Calculated properties

## bare TiN(100), ordered monolayer of the thiol C8H18S (R-SH → RS* + ½ H2, R = octyl), 3.2 molecules per nm², 2 per cell
rev-vdW-DF2 results
remark: this kind of calculation missed its lab check; such tilts were far too large
mean tilt of the tails from the surface normal: 55 degrees